BaCaCu2Si2 (P-3m1) / N12 (remark: doubtful: it relaxed to a cell whose proportions differ from the given one's by over 8%) / density of states within about 0.2 eV of the Fermi level 0.771 states/eV per atom
Y$_{2}$GaSi$_{2}$ (Immm, no. 71) / HSE12s / calculated band gap 0.00 eV